When CsLi2Cl3 (space group Pbcn, orthorhombic) is calculated with r2SCAN, the ion-clamped dielectric constant (r²SCAN) is 2.48.

Experimentally, Sr3Ga2P4 (C2/c) has a density of 3.931 g/cm³ (monoclinic, single crystal, 200 K, X-ray density). We ran r2SCAN+rVV10 on Sr3Ga2P4 (space group C2/c, monoclinic) and found that its crystal density is 3.94 g cm⁻³, its signed distance to the hull of all other phases (positive above) is -15 meV/atom and its E_coh is 3.96 eV/atom.